Calculated properties

With r2SCAN, we obtain for Sc4N in P4/mmm, no. 123 a density of 3.34 g/cc, an energy above the lowest-energy combination of other phases of 133 meV atom⁻¹, a cohesive energy (E_coh) of 4.93 eV atom⁻¹ and a Fermi-level density of states of 0.67 per eV per atom.
With G0W0 with spin-orbit coupling, we obtain for Ca3LaAs3 in R3c, no. 161 a computed Eg of 1.12 eV.
Calculations on LaCu3O6 in I41/a with r2SCAN yield a volume of 12.3 A^3/atom.
Calculations on a (311) slab of TiVZn6 in Fm-3m, no. 225 with r2SCAN yield a surface energy per unit area of 1.69 J/m².
Calculations on ZnW2O5 in P21, no. 4 with r2SCAN yield a computed Eg of 1.13 eV.
Calculations on chromous oxide (CrO) in Cccm, no. 66 with r2SCAN+U yield a density of 4.80 g/cc.
With r2SCAN+rVV10, we obtain for Rb2CrSe2 in Immm, no. 71 a computed Eg of 1.73 eV.
With r2SCAN, we obtain for the (011) surface of Cs3NaGe2Si2 in Pnma (remark: perhaps lowered by a distortion) a surface energy per unit area of 0.28 J/m².